Formula, Symmetry, Functional, Electrical resistivity at 300 K [μΩ-cm]
Li7Pd2, "P-3m1, trigonal", r2SCAN, 14
ScRu6P4, "P-6m2, hexagonal", r2SCAN, 48
LaYbIn4, P-6m2, PBEsol, 51
YbZnSi, "P63/mmc, hexagonal", r2SCAN, 25
ZrRu2Si2, I4/mmm, PBEsol, 22
Pd2Hg, "Immm, orthorhombic", r2SCAN, 3
Hf3TaC4, "Pm-3m, cubic", PBEsol, 14
LuTaC2, "R-3m, rhombohedral", PBEsol, 21
half-Heusler NiZnSb, -, PBEsol, 8
CoPtBe2, Fm-3m, r2SCAN, 3
Ca3HgN, "Pm-3m, cubic", r2SCAN, 26
CsYHg4, "P6/mmm, hexagonal", r2SCAN, 93
CsCl-type LaIn, "Pm-3m, cubic", r2SCAN, 46
Li2NiGa, "F-43m, cubic", PBEsol, 8
ZrAs2 (zirconium diarsenide), "Pnma, orthorhombic", r2SCAN, 55
LiTc3Pd2, P-6m2, PBEsol, 25